DFT results

[LAK on r2SCAN geometries] amorphous In-Ga-Zn oxide (In:Ga:Zn = 1:3:6), In atom (bonded to 5 O; 3.73 Å from the defect) at an O vacancy holding one H (charge -1; as H on metal; the missing O was bonded to 2 Ga and 2 Zn; nearest metals Ga at 1.3 Å, Zn at 1.8 Å, Zn at 2.0 Å, Zn at 3.1 Å and Ga at 3.6 Å) (remark: such values missed their lab check, which had only other elements; a learned potential made the glass; metals trap two of the electrons, and in HSE06 such forms are almost never as stable as charge +1; includes a lasting rearrangement of the glass): quadrupole coupling C_Q of ¹¹⁵In = 248 MHz
[vdW-DF2] CoCp2 adsorbed on bare W(110), coverage 0.88 per nm², intact (remark: the same calculation in r2SCAN+rVV10 missed its lab check; partly dissociated, with a bond stretched by over 18%): adsorption energy (negative if bound) = -2.46 eV
[ωB97M-V/SMD//B3LYP-D4] aqueous-phase reaction in which the HO2⁻ anion oxidizes the Si-H bond of a Si(SiH3)F2-H cluster used to model silicon, 3 further explicit waters, etchant at 1 mol/L, multistep oxidation (remark: this method missed its lab check; probably too high, as this functional overestimates saddles with a long O-O bond): gas-phase electronic part of the Gibbs energy barrier at 25 °C = 83.2 kJ/mol, continuum solvation part of the Gibbs energy barrier at 25 °C = 0.1 kJ/mol, zero-point part of the Gibbs energy barrier at 25 °C = -9.1 kJ/mol, thermal enthalpy part of the Gibbs energy barrier at 25 °C = 0.2 kJ/mol, entropic (-TΔS) part of the Gibbs energy barrier at 25 °C = -0.5 kJ/mol
[BEEF-vdW on rescaled rev-vdW-DF2 geometries] O/NiSi2(111) (Si-terminated surface), 2.0 O atoms/nm², most stable site (remark: the same calculation in rev-vdW-DF2 missed its lab check on pure metals): adsorption energy (O taken from gaseous H2O minus H2, negative if exothermic) = 0.05 eV
[a collision-limit estimate on ωB97M(2)//PBE0-D3(BJ) with Lindemann falloff] gas-phase reaction Al(CH3CH(CH2)CH3)Cl2 → Al(CH3CHCH2)Cl2 + CH3 (remark: not checked against measurements): log10 of an upper bound on the rate constant in s⁻¹ (300 °C, in 100 Pa of N2) = -11.9
[r2SCAN-D4//ωB97X-D3(BJ)] gaseous V(OMe)2, name: dimethoxovanadium (remark: not checked against measurements): vertical ionization energy = 7.26 eV, adiabatic ionization energy = 7.17 eV, vertical electron affinity = 0.10 eV, adiabatic electron affinity = 0.13 eV, anion vertical detachment energy = 0.13 eV
[PBE0-D3(BJ)//ωB97X-D3(BJ)] gas-phase electron-impact dissociative ionization e + SnClI3 → SnClI2⁺ + I + 2e (remark: not checked against measurements): thermochemical threshold energy at 0 K = 10.28 eV
[r2SCAN + transition-state theory with an assumed prefactor] Re2Al (I4/mmm, tetragonal), 0.2 at.% excess Re (remark: this method missed its lab check on diffusion in compounds; the path's top is no true saddle, so the barrier is a little low; a lower path may exist): Arrhenius activation energy at 300 °C of the net-transport (not tracer) diffusivity of Re (in the basal plane) = 5.31 eV, log10 of the net-transport (not tracer) diffusivity of Re in cm²/s at 100 °C (in the basal plane) = -71.2, log10 of the net-transport (not tracer) diffusivity of Re in cm²/s at 300 °C (in the basal plane) = -46.2, log10 of the net-transport (not tracer) diffusivity of Re in cm²/s at 400 °C (in the basal plane) = -39.3, prefactor of the net-transport (not tracer) diffusivity of Re (in the basal plane) = 3 cm²/s, activation volume of the net-transport (not tracer) diffusivity of Re (in the basal plane) = 1.06 atomic volumes